AcVO4 [I41/amd] by r2SCAN -> valence-band separation E$_{v1}$ − E$_{v2}$ 0.00 eV
Ga$_6$Cu$_4$Ca [P-6m2] by r2SCAN -> bare Drude plasma energy 5.43 eV, minimum unscreened plasma energy over polarizations 5.03 eV, lowest plasmon energy ħω_pl 13.72 eV, plasmonic FOM (−Re ε/Im ε) at 633 nm 0.74, solar absorptance α$_s$ (opaque) 25 %, visible light transmittance of a 10 nm film 17 %